Computed values

r2SCAN meta-GGA run on amorphous gallium-zinc oxide (5:1 Ga:Zn), Ga atom (neighbours O at 1.81, 1.85 and 1.86 Å; H at 1.57 Å; nearest metal Zn at 3.10 Å; 1.57 Å from the defect) at an O vacancy holding two H (charge +1; as two H on metals; the missing O was bonded to 2 Ga and 2 Zn; nearest metals Ga at 2.0 Å, Zn at 2.0 Å, Zn at 2.3 Å, Ga at 2.4 Å and Ga at 3.3 Å) (remark: a learned potential made the glass; this method's Ga and In couplings were 30 to 70% too small in two measured radicals; the isotropic part lacks core polarization; this form is never the stable one in HSE06) finished: ⁶⁹Ga isotropic hyperfine coupling constant = 150 MHz, smallest-magnitude principal value of the ⁶⁹Ga hyperfine tensor = 139 MHz, intermediate-magnitude principal value of the ⁶⁹Ga hyperfine tensor = 140 MHz, principal value of A(⁶⁹Ga) with the largest magnitude = 171 MHz
HSE06 on r²SCAN geometries run on amorphous gallium-zinc oxide (1:1 Ga:Zn), Ga atom (neighbours O at 1.86, 1.87, 1.91 and 2.01 Å; nearest metal Zn at 2.91 Å; 5.91 Å from the defect) at an O vacancy holding one H (charge 0; as H on metal; the missing O was bonded to 2 Ga and 1 Zn; nearest metals Ga at 1.8 Å, Zn at 2.0 Å, Ga at 2.9 Å, Zn at 3.0 Å and Zn at 3.1 Å) (remark: not checked against measurements; a learned potential made the glass; this method's Ga and In couplings were 30 to 70% too small in two measured radicals; the isotropic part lacks core polarization; this form is never the stable one in HSE06) finished: ⁶⁹Ga isotropic hyperfine coupling constant = 51.8 MHz, smallest-magnitude principal value of the ⁶⁹Ga hyperfine tensor = 49.4 MHz, intermediate-magnitude principal value of the ⁶⁹Ga hyperfine tensor = 49.4 MHz, principal value of A(⁶⁹Ga) with the largest magnitude = 56.6 MHz
LAK on r²SCAN geometries run on amorphous Ga2O3, Ga atom (neighbours O at 1.85, 1.87, 1.93 and 1.95 Å; H at 1.77 Å; nearest metal Ga at 3.02 Å; 1.77 Å from the defect) at interstitial H (charge 0; as H on metal; nearest metals Ga at 1.8 Å, Ga at 1.9 Å, Ga at 2.4 Å, Ga at 2.9 Å and Ga at 3.0 Å) (remark: a learned potential made the glass; the structure isn't a minimum in HSE06; the isotropic part lacks core polarization; this form is never the stable one in HSE06) finished: ⁶⁹Ga isotropic hyperfine coupling constant = 122 MHz, smallest-magnitude principal value of the ⁶⁹Ga hyperfine tensor = 90.0 MHz, intermediate-magnitude principal value of the ⁶⁹Ga hyperfine tensor = 94.0 MHz, principal value of A(⁶⁹Ga) with the largest magnitude = 183 MHz
HSE06 on r²SCAN geometries run on amorphous indium-gallium oxide (1:2 In:Ga), Ga atom (neighbours O at 1.84, 1.94, 1.95 and 1.97 Å; nearest metal Ga at 2.68 Å; 1.86 Å from the defect) at an O vacancy (charge +1; the missing O was bonded to 3 Ga; nearest metals Ga at 1.6 Å, Ga at 1.9 Å, Ga at 2.2 Å, In at 3.2 Å and Ga at 3.7 Å) (remark: not checked against measurements; a learned potential made the glass; this method's Ga and In couplings were 30 to 70% too small in two measured radicals; the isotropic part lacks core polarization; this form is never the stable one in HSE06) finished: ⁶⁹Ga isotropic hyperfine coupling constant = 711 MHz, smallest-magnitude principal value of the ⁶⁹Ga hyperfine tensor = 672 MHz, intermediate-magnitude principal value of the ⁶⁹Ga hyperfine tensor = 673 MHz, principal value of A(⁶⁹Ga) with the largest magnitude = 788 MHz
HSE06 on r²SCAN geometries run on amorphous gallium-zinc oxide (1:5 Ga:Zn), Ga atom (neighbours O at 1.82, 1.83 and 1.91 Å; nearest metal Zn at 2.52 Å; 4.7 Å from the defect) with the most spin in its sphere at an O vacancy holding one H (charge 0; as H on metal; the missing O was bonded to 1 Ga and 3 Zn; nearest metals Ga at 1.7 Å, Zn at 2.2 Å, Zn at 2.3 Å, Zn at 2.7 Å and Zn at 3.3 Å) (remark: not checked against measurements; a learned potential made the glass; it may ionize in a larger cell; this method's Ga and In couplings were 30 to 70% too small in two measured radicals; the isotropic part lacks core polarization; this form is never the stable one in HSE06) finished: ⁶⁹Ga isotropic hyperfine coupling constant = 1846 MHz, smallest-magnitude principal value of the ⁶⁹Ga hyperfine tensor = 1770 MHz, intermediate-magnitude principal value of the ⁶⁹Ga hyperfine tensor = 1771 MHz, principal value of A(⁶⁹Ga) with the largest magnitude = 1997 MHz
r2SCAN meta-GGA run on amorphous InGaZnO₄, Ga atom (neighbours O at 1.84, 1.84 and 1.86 Å; nearest metal Zn at 2.80 Å; 1.63 Å from the defect) with the most spin in its sphere at an O vacancy (charge +1; the missing O was bonded to 2 Ga and 2 Zn; nearest metals Ga at 1.6 Å, Zn at 1.9 Å, Zn at 2.4 Å, Ga at 2.4 Å and Zn at 3.5 Å) (remark: not checked against measurements; a learned potential made the glass; this method's Ga and In couplings were 30 to 70% too small in two measured radicals; the isotropic part lacks core polarization; this form is never the stable one in HSE06) finished: ⁶⁹Ga isotropic hyperfine coupling constant = 1094 MHz, smallest-magnitude principal value of the ⁶⁹Ga hyperfine tensor = 1032 MHz, intermediate-magnitude principal value of the ⁶⁹Ga hyperfine tensor = 1036 MHz, principal value of A(⁶⁹Ga) with the largest magnitude = 1214 MHz
LAK on r²SCAN geometries run on amorphous indium gallium zinc oxide with an atomic ratio of In:Ga:Zn = 1:1:4, Ga atom (neighbours O at 1.85, 1.85 and 1.87 Å; nearest metal Zn at 3.07 Å; 1.76 Å from the defect) with the most spin in its sphere at an O vacancy (charge +1; the missing O was bonded to 1 Ga and 2 Zn; nearest metals Ga at 1.8 Å, Zn at 2.0 Å, Zn at 2.3 Å, Zn at 3.1 Å and Zn at 3.1 Å) (remark: not checked against measurements; a learned potential made the glass; the isotropic part lacks core polarization; this form is never the stable one in HSE06) finished: ⁶⁹Ga isotropic hyperfine coupling constant = 2070 MHz, smallest-magnitude principal value of the ⁶⁹Ga hyperfine tensor = 1996 MHz, intermediate-magnitude principal value of the ⁶⁹Ga hyperfine tensor = 1998 MHz, principal value of A(⁶⁹Ga) with the largest magnitude = 2216 MHz
LAK on r²SCAN geometries run on amorphous In-Ga oxide (In:Ga = 1:5), Ga atom (neighbours O at 1.81, 1.86, 1.87 and 1.89 Å; nearest metal In at 2.92 Å; 3.98 Å from the defect) at an O vacancy (charge +1; the missing O was bonded to 1 In and 2 Ga; nearest metals Ga at 1.9 Å, In at 2.2 Å, Ga at 2.4 Å, Ga at 3.4 Å and Ga at 3.7 Å) (remark: not checked against measurements; a learned potential made the glass; the isotropic part lacks core polarization; this form is never the stable one in HSE06) finished: ⁶⁹Ga isotropic hyperfine coupling constant = 63.2 MHz, smallest-magnitude principal value of the ⁶⁹Ga hyperfine tensor = 60.3 MHz, intermediate-magnitude principal value of the ⁶⁹Ga hyperfine tensor = 61.1 MHz, principal value of A(⁶⁹Ga) with the largest magnitude = 68.1 MHz
LAK on r²SCAN geometries run on amorphous indium gallium zinc oxide with an atomic ratio of In:Ga:Zn = 1:2:1, Ga atom (neighbours O at 1.87, 1.90, 1.91, 2.01 and 2.02 Å; nearest metal Ga at 2.87 Å; 5.08 Å from the defect) at an O vacancy (charge +1; the missing O was bonded to 1 In, 2 Ga and 1 Zn; nearest metals Ga at 1.8 Å, Zn at 2.3 Å, Ga at 2.4 Å, In at 2.5 Å and Ga at 3.6 Å) (remark: not checked against measurements; a learned potential made the glass; the isotropic part lacks core polarization; this form is never the stable one in HSE06) finished: ⁶⁹Ga isotropic hyperfine coupling constant = 52.4 MHz, smallest-magnitude principal value of the ⁶⁹Ga hyperfine tensor = 50.3 MHz, intermediate-magnitude principal value of the ⁶⁹Ga hyperfine tensor = 50.6 MHz, principal value of A(⁶⁹Ga) with the largest magnitude = 56.3 MHz
HSE06 on r²SCAN geometries run on amorphous indium-gallium oxide (2:1 In:Ga), Ga atom (neighbours O at 1.82, 1.86 and 1.88 Å; nearest metal In at 3.25 Å; 2.13 Å from the defect) with the most spin in its sphere at an O vacancy (charge +1; the missing O was bonded to 1 In and 2 Ga; nearest metals Ga at 2.1 Å, Ga at 2.5 Å, In at 2.6 Å, In at 3.3 Å and Ga at 3.3 Å) (remark: not checked against measurements; a learned potential made the glass; it may ionize in a larger cell; this method's Ga and In couplings were 30 to 70% too small in two measured radicals; the isotropic part lacks core polarization; this form is never the stable one in HSE06) finished: ⁶⁹Ga isotropic hyperfine coupling constant = 2347 MHz, smallest-magnitude principal value of the ⁶⁹Ga hyperfine tensor = 2285 MHz, intermediate-magnitude principal value of the ⁶⁹Ga hyperfine tensor = 2286 MHz, principal value of A(⁶⁹Ga) with the largest magnitude = 2471 MHz
r2SCAN meta-GGA run on amorphous indium gallium zinc oxide with an atomic ratio of In:Ga:Zn = 1:4:1, Ga atom (neighbours O at 1.82, 1.83 and 1.89 Å; nearest metal Ga at 2.89 Å; 1.87 Å from the defect) at an O vacancy (charge +1; the missing O was bonded to 3 Ga; nearest metals Ga at 1.7 Å, Ga at 1.9 Å, Ga at 2.6 Å, Zn at 3.4 Å and Ga at 3.4 Å) (remark: not checked against measurements; a learned potential made the glass; this method's Ga and In couplings were 30 to 70% too small in two measured radicals; the isotropic part lacks core polarization; this form is never the stable one in HSE06) finished: ⁶⁹Ga isotropic hyperfine coupling constant = 577 MHz, smallest-magnitude principal value of the ⁶⁹Ga hyperfine tensor = 534 MHz, intermediate-magnitude principal value of the ⁶⁹Ga hyperfine tensor = 536 MHz, principal value of A(⁶⁹Ga) with the largest magnitude = 660 MHz
LAK on r²SCAN geometries run on amorphous indium-gallium oxide (1:1 In:Ga), Ga atom (neighbours O at 1.81, 1.82 and 1.87 Å; nearest metal Ga at 3.12 Å; 1.87 Å from the defect) at an O vacancy (charge +1; the missing O was bonded to 1 In and 2 Ga; nearest metals Ga at 1.8 Å, Ga at 1.9 Å, In at 2.3 Å, In at 3.5 Å and Ga at 3.6 Å) (remark: not checked against measurements; a learned potential made the glass; the isotropic part lacks core polarization; this form is never the stable one in HSE06) finished: ⁶⁹Ga isotropic hyperfine coupling constant = 494 MHz, smallest-magnitude principal value of the ⁶⁹Ga hyperfine tensor = 451 MHz, intermediate-magnitude principal value of the ⁶⁹Ga hyperfine tensor = 457 MHz, principal value of A(⁶⁹Ga) with the largest magnitude = 574 MHz
LAK on r²SCAN geometries run on amorphous indium gallium zinc oxide with an atomic ratio of In:Ga:Zn = 3:2:1, Ga atom (neighbours O at 1.83 and 1.83 Å; H at 1.76 Å; nearest metal Zn at 2.81 Å; 1.76 Å from the defect) with the most spin in its sphere at an O vacancy holding one H (charge 0; as H on metal; the missing O was bonded to 2 In and 1 Ga; nearest metals Ga at 1.9 Å, In at 2.0 Å, In at 2.3 Å, Ga at 3.3 Å and Zn at 3.4 Å) (remark: not checked against measurements; a learned potential made the glass; it may ionize in a larger cell; the isotropic part lacks core polarization; this form is never the stable one in HSE06) finished: ⁶⁹Ga isotropic hyperfine coupling constant = 3236 MHz, smallest-magnitude principal value of the ⁶⁹Ga hyperfine tensor = 3155 MHz, intermediate-magnitude principal value of the ⁶⁹Ga hyperfine tensor = 3160 MHz, principal value of A(⁶⁹Ga) with the largest magnitude = 3393 MHz
r2SCAN meta-GGA run on amorphous In-Ga-Zn oxide (In:Ga:Zn = 4:2:3), metal with the most spin at an O vacancy (charge +1) (remark: not checked against measurements; a learned potential made the glass; this method's Ga and In couplings were 30 to 70% too small in two measured radicals; the isotropic part lacks core polarization; such forms are almost never the stable ones; some sites may ionize in a larger cell) finished: isotropic ⁶⁹Ga hyperfine coupling (mean over 8 sites where that is Ga) = 1729 MHz, isotropic ⁶⁹Ga hyperfine coupling (lowest of 8 sites where that is Ga) = 577 MHz, isotropic ⁶⁹Ga hyperfine coupling (highest of 8 sites where that is Ga) = 2804 MHz, scatter (1σ) of the isotropic ⁶⁹Ga hyperfine coupling (over 8 sites where that is Ga) = 744 MHz
LAK on r²SCAN geometries run on amorphous indium gallium zinc oxide with an atomic ratio of In:Ga:Zn = 1:3:2, Ga atom (neighbours O at 1.82, 1.84, 1.84 and 1.86 Å; nearest metal Zn at 2.99 Å; 4.49 Å from the defect) at an O vacancy (charge +1; the missing O was bonded to 2 Ga and 2 Zn; nearest metals Zn at 1.6 Å, Ga at 1.8 Å, Ga at 2.3 Å, Zn at 2.4 Å and Ga at 3.4 Å) (remark: not checked against measurements; a learned potential made the glass; the isotropic part lacks core polarization; this form is never the stable one in HSE06) finished: ⁶⁹Ga isotropic hyperfine coupling constant = 43.5 MHz, smallest-magnitude principal value of the ⁶⁹Ga hyperfine tensor = 41.2 MHz, intermediate-magnitude principal value of the ⁶⁹Ga hyperfine tensor = 41.4 MHz, principal value of A(⁶⁹Ga) with the largest magnitude = 47.9 MHz
LAK on r²SCAN geometries run on amorphous Ga-Zn oxide (Ga:Zn = 2:1), Ga atom (neighbours O at 1.86, 1.88, 1.93 and 1.97 Å; nearest metal Ga at 2.77 Å; 2.04 Å from the defect) at an O vacancy (charge +1; the missing O was bonded to 2 Ga and 2 Zn; nearest metals Ga at 1.8 Å, Ga at 2.0 Å, Zn at 2.5 Å, Zn at 2.5 Å and Zn at 2.8 Å) (remark: not checked against measurements; a learned potential made the glass; the isotropic part lacks core polarization; this form is never the stable one in HSE06) finished: ⁶⁹Ga isotropic hyperfine coupling constant = 691 MHz, smallest-magnitude principal value of the ⁶⁹Ga hyperfine tensor = 661 MHz, intermediate-magnitude principal value of the ⁶⁹Ga hyperfine tensor = 661 MHz, principal value of A(⁶⁹Ga) with the largest magnitude = 751 MHz
r2SCAN meta-GGA run on amorphous indium gallium zinc oxide with an atomic ratio of In:Ga:Zn = 2:3:1, Ga atom (neighbours O at 1.83, 1.83, 1.88 and 1.89 Å; nearest metal Zn at 2.79 Å; 4.19 Å from the defect) at an O vacancy (charge +1; the missing O was bonded to 2 In and 1 Ga; nearest metals Ga at 1.6 Å, In at 2.5 Å, In at 2.6 Å, Zn at 2.9 Å and Ga at 2.9 Å) (remark: not checked against measurements; a learned potential made the glass; this method's Ga and In couplings were 30 to 70% too small in two measured radicals; the isotropic part lacks core polarization; this form is never the stable one in HSE06) finished: ⁶⁹Ga isotropic hyperfine coupling constant = 123 MHz, smallest-magnitude principal value of the ⁶⁹Ga hyperfine tensor = 119 MHz, intermediate-magnitude principal value of the ⁶⁹Ga hyperfine tensor = 119 MHz, principal value of A(⁶⁹Ga) with the largest magnitude = 132 MHz
LAK on r²SCAN geometries run on amorphous In-Ga-Zn oxide (In:Ga:Zn = 1:3:6), metal with the most spin at an O vacancy holding one H (charge 0; with one electron trapped on metals) (remark: not checked against measurements; a learned potential made the glass; the isotropic part lacks core polarization; such forms are almost never the stable ones; some sites may ionize in a larger cell) finished: isotropic ⁶⁹Ga hyperfine coupling (mean over 9 sites where that is Ga) = 1869 MHz, isotropic ⁶⁹Ga hyperfine coupling (lowest of 9 sites where that is Ga) = 1037 MHz, isotropic ⁶⁹Ga hyperfine coupling (highest of 9 sites where that is Ga) = 2738 MHz, scatter (1σ) of the isotropic ⁶⁹Ga hyperfine coupling (over 9 sites where that is Ga) = 721 MHz
r2SCAN meta-GGA run on amorphous indium gallium zinc oxide with an atomic ratio of In:Ga:Zn = 1:1:2, Ga atom (neighbours O at 1.88, 1.93, 1.93 and 2.07 Å; nearest metal Zn at 2.81 Å; 1.76 Å from the defect) at an O vacancy (charge +1; the missing O was bonded to 2 Ga and 1 Zn; nearest metals Ga at 1.5 Å, Ga at 1.8 Å, Zn at 2.0 Å, In at 3.2 Å and Zn at 3.2 Å) (remark: not checked against measurements; a learned potential made the glass; the structure isn't a minimum in HSE06; this method's Ga and In couplings were 30 to 70% too small in two measured radicals; the isotropic part lacks core polarization; this form is never the stable one in HSE06) finished: ⁶⁹Ga isotropic hyperfine coupling constant = 382 MHz, smallest-magnitude principal value of the ⁶⁹Ga hyperfine tensor = 345 MHz, intermediate-magnitude principal value of the ⁶⁹Ga hyperfine tensor = 347 MHz, principal value of A(⁶⁹Ga) with the largest magnitude = 454 MHz
r2SCAN meta-GGA run on amorphous gallium-zinc oxide (1:2 Ga:Zn), Ga atom (neighbours O at 1.82, 1.83, 1.87 and 1.91 Å; nearest metal Zn at 3.02 Å; 5.03 Å from the defect) at an O vacancy (charge +1; the missing O was bonded to 1 Ga and 2 Zn; nearest metals Ga at 1.7 Å, Zn at 1.9 Å, Zn at 2.3 Å, Ga at 3.0 Å and Ga at 3.5 Å) (remark: not checked against measurements; a learned potential made the glass; this method's Ga and In couplings were 30 to 70% too small in two measured radicals; the isotropic part lacks core polarization; this form is never the stable one in HSE06) finished: ⁶⁹Ga isotropic hyperfine coupling constant = 42.9 MHz, smallest-magnitude principal value of the ⁶⁹Ga hyperfine tensor = 41.2 MHz, intermediate-magnitude principal value of the ⁶⁹Ga hyperfine tensor = 41.3 MHz, principal value of A(⁶⁹Ga) with the largest magnitude = 46.2 MHz
HSE06 on r²SCAN geometries run on amorphous indium gallium zinc oxide with an atomic ratio of In:Ga:Zn = 3:1:2, Ga atom (neighbours O at 1.78, 1.86 and 1.88 Å; nearest metal Zn at 2.68 Å; 1.92 Å from the defect) with the most spin in its sphere at an O vacancy (charge +1; the missing O was bonded to 1 In, 1 Ga and 2 Zn; nearest metals Ga at 1.9 Å, Zn at 2.0 Å, Zn at 2.4 Å, In at 2.6 Å and In at 3.4 Å) (remark: not checked against measurements; a learned potential made the glass; this method's Ga and In couplings were 30 to 70% too small in two measured radicals; the isotropic part lacks core polarization; this form is never the stable one in HSE06) finished: ⁶⁹Ga isotropic hyperfine coupling constant = 944 MHz, smallest-magnitude principal value of the ⁶⁹Ga hyperfine tensor = 883 MHz, intermediate-magnitude principal value of the ⁶⁹Ga hyperfine tensor = 891 MHz, principal value of A(⁶⁹Ga) with the largest magnitude = 1058 MHz
r2SCAN meta-GGA run on amorphous indium gallium zinc oxide with an atomic ratio of In:Ga:Zn = 2:1:2, Ga atom (neighbours O at 1.85, 1.86, 1.89 and 1.89 Å; nearest metal In at 3.02 Å; 2.02 Å from the defect) at an O vacancy (charge +1; the missing O was bonded to 1 In and 2 Ga; nearest metals Ga at 1.6 Å, Ga at 2.0 Å, In at 2.5 Å, Zn at 3.4 Å and Zn at 3.5 Å) (remark: not checked against measurements; a learned potential made the glass; the structure isn't a minimum in HSE06; it may ionize in a larger cell; this method's Ga and In couplings were 30 to 70% too small in two measured radicals; the isotropic part lacks core polarization; this form is never the stable one in HSE06) finished: ⁶⁹Ga isotropic hyperfine coupling constant = -12.0 MHz, smallest-magnitude principal value of the ⁶⁹Ga hyperfine tensor = -3.8 MHz, intermediate-magnitude principal value of the ⁶⁹Ga hyperfine tensor = -15.9 MHz, principal value of A(⁶⁹Ga) with the largest magnitude = -16.4 MHz